SSb<sub>3</sub>Sc<sub>4</sub> [R-3m] by r²SCAN+rVV10 -> density ρ 5.18 g/cm³, ΔE vs. competing phases 50 meV/atom, E<sub>coh</sub> 4.88 eV/atom, density of states at the Fermi energy 0.27 per eV per atom
CaCu5-type LaNi<sub>5</sub> [P6/mmm] by r²SCAN -> density ρ 8.57 g/cm³, ΔE vs. competing phases -43 meV/atom, E<sub>coh</sub> 4.75 eV/atom, density of states at the Fermi energy 0.69 per eV per atom [expt.: density = 8.27 g/cm³ (CaCu5 type, calculated from unit cell)]
AgB<sub>2</sub>KPt<sub>6</sub> [P6/mmm] by r²SCAN -> density ρ 14.70 g/cm³, ΔE vs. competing phases 16 meV/atom, E<sub>coh</sub> 5.32 eV/atom, density of states at the Fermi energy 0.32 per eV per atom
Co<sub>4</sub>FeNi<sub>4</sub> [I4/mmm] by r²SCAN -> density ρ 9.05 g/cm³, ΔE vs. competing phases 51 meV/atom, E<sub>coh</sub> 4.70 eV/atom, density of states at the Fermi energy 0.96 per eV per atom